DFT results

zinc-blende Sn0.5Ge0.5 (+3% biaxial strain in the (001) plane) was studied in GFN1-xTB (tight binding), where its lowest zone-center optical phonon frequency (negative if imaginary) equals 217.8 cm-1.

SnSiO4 (Cmmm) (-2% biaxial strain in the (001) plane) was studied in PBEsol, where its direction-averaged hole mass mh (harmonic mean) equals 1.302 m₀, its strain energy per atom equals 11.77 meV per atom and its half-trace of the in-plane stress tensor (compression negative) equals -9.203 GPa.

TiSi3O8 (C2/m) was studied in LDA (remark: doubtful: it includes the strain energy of another functional's geometry), where its formation energy equals -3.18 eV per atom.

RbKAs2F12 (P-1) was studied in r2SCAN (remark: doubtful: it includes the strain energy of another functional's geometry), where its formation energy equals -2.65 eV per atom.

Within vdW-DF-cx, PbTaO3 (Pm-3m) (at 20 GPa) is found to have a DOS within ~0.2 eV of EF of 0.398 states/eV per atom.

Within PBE, YAlN2 (P3m1) (remark: without LO-TO splitting) is found to have a highest-frequency Γ mode without LO–TO splitting of 740 cm-1.

Within PBE+D3(BJ), Zn4S3O (P3m1) (+2% biaxial strain in the (0001) plane, other dimensions held) is found to have a theoretical smallest direct gap of 1.015 eV.

Within LDA, Sc2GaAlO6 (R3) (+3% biaxial strain in the (0001) plane, other dimensions held) (remark: doubtful) is found to have a direction-averaged hole mass mh (harmonic mean) of 1.116 m₀.